Computed values

| compound | symmetry | case | method | remark | result |
|---|---|---|---|---|---|
| InAg3 | Pmmn, No. 59 | (001) face, 5.1-Å-thick slab | PET-MAD-S 1.6 (machine-learned potential) | - | surface energy per unit area 0.74 J m-2 |
| HgPbBaO2Br2 | Cm, No. 8 | neutral Pb monovacancy, 28-site supercell, all Δμ = 0 relative to the elemental phases | r2SCAN | - | formation energy E_f 5.11 eV |
| GaRh5S8 | F222, No. 22 | neutral Ga-on-Rh antisite defect (6-fold site), periodic cell with 28 atoms | HSE06 | - | mean density of states in a window of roughly ±0.4 eV centred on EF 0.163 states/eV per atom |
| ZnAg2AsS4 | I-4, No. 82 | - | r2SCAN | - | average volume per atom 22.2 Å^3/atom |
| Tl2In2ZrTe4 | P-1 | - | r2SCAN | - | mixing enthalpy with respect to C2/m Tl4ZrTe4 and C2/m In4ZrTe4 -4.080 meV/atom |
| 6R-TaSe2 | - | Si dopant on a Se site (site 3 of 4), on 1 of 16 sublattice sites | rev-vdW-DF2 | - | mean density of states in a window of roughly ±0.4 eV centred on EF 0.483 states/eV per atom |
| TaHfN | P4/nmm, No. 129 | (100) face, 8.2-Å-thick slab | r²SCAN+D3(BJ)+SOC | - | mean density of states in a window of roughly ±0.2 eV centred on EF 0.624 states/eV per atom |
| CaPo | Fm-3m, No. 225 | - | PBEsol | - | incompressibility 36 GPa |
| FeCo2 | R3m | Ir substituting for Co (16-fold site), 1 in 16 | r2SCAN | - | mean density of states in a window of roughly ±0.4 eV centred on EF 0.768 states/eV per atom; spin polarisation near the Fermi level -65.28 %; total magnetic moment per cell 50.91 μB; maximum local spin moment 3.155 μB |
| W2VTa3 | P4/mmm, No. 123 | (110) face, 4.5-Å-thick slab | PBEsol | - | work function Φ 4.66 eV |
| AlCr5 | P4/mmm, No. 123 | - | MACE-MPA-0 (machine-learned potential) | - | average volume per atom 12.3 Å^3/atom |
| PdRb2H4 | P4_2/mnm, No. 136 | (100) face, 14.5-Å-thick slab | PET-OMAD-S (machine-learned potential) | - | surface energy per unit area 0.20 J m-2 |
| Bi2Sc4O | I4/mmm, No. 139 | (100) face, 6.4-Å-thick slab | HSE06 | - | calculated Eg 0.00 eV |
| AlScY2O6 | C2/m, No. 12 | P dopant on an O site (3-fold site), on 1 of 36 sublattice sites | HSE06 | - | calculated maximum bandgap in the neighbourhood of the Fermi energy 2.381 eV; calculated electronic gap between occupied and empty levels 1.760 eV; total magnetic moment per cell 1 μB; maximum local spin moment 0.397 μB |
| AlNb5 | Cmmm, No. 65 | (010) face, 6.8-Å-thick slab | LDA | - | mean density of states in a window of roughly ±0.2 eV centred on EF 1.530 states/eV per atom |
| rhombohedral InSe | - | Li dopant on a Se site (site 1 of 2), on 1 of 14 sublattice sites | LDA | doubtful: it includes the strain energy of another functional's geometry | substitutional energy 1.15 eV |
| Ga12AgY3 | P4/mmm, No. 123 | neutral Ag-on-Y antisite defect (site 1 of 2), 32-site supercell, all Δμ = 0 relative to the elemental phases | r²SCAN+D3(BJ)-ATM | doubtful: it includes the strain energy of another functional's geometry | formation energy E_f 3.64 eV |
| BeCdSeTe | P3m1 | - | PBEsol | - | a-axis length 4.105 angstrom; unit-cell parameter c 6.847 angstrom; density ρ 5.452 g/cm³; mean nearest-neighbour (NN) spacing 2.379 angstrom; average distance between Cd and its 4 nearest neighbours 2.650 angstrom |
| Al2Ga3Y | P-3m1, No. 164 | (10-10) face, 3.9-Å-thick slab | r2SCAN | - | surface energy per unit area 1.10 J m-2 |
| Cu3Pd | - | (100)-cut slab, about 7 Å thick, with lithium in place of the outermost copper | LDA | - | work function Φ 3.72 eV |
| ZnV2N | R-3m, No. 166 | - | PBEsol | - | mean density of states in a window of roughly ±0.2 eV centred on EF 0.594 states/eV per atom; mean Fermi speed 3.158 10⁵ m/s; Voigt–Reuss–Hill shear modulus 112.4 GPa; Hill Young's modulus EH 280.0 GPa; elastic tensor component C11 371.5 GPa; elastic tensor component C12 69.05 GPa |
| Zr2HfPb3O9 | P3m1, No. 156 | - | mTASK | - | calculated maximum bandgap in the neighbourhood of the Fermi energy 4.831 eV; calculated electronic gap between occupied and empty levels 4.831 eV |
| Cu6YO8 | Fm-3m, No. 225 | neutral O monovacancy, periodic cell with 60 atoms | r²SCAN+D3(BJ)-ATM | - | mean density of states in a window of roughly ±0.4 eV centred on EF 0.438 states/eV per atom |
| Nb2FeBa3O9 | P-3m1, No. 164 | - | PBEsol | - | incompressibility 155 GPa |